Compound & Space group & Functional & Volume [Å³ per atom] \\
\hline
Zn4MoN4 & R-3m & r²SCAN & 11.5 \\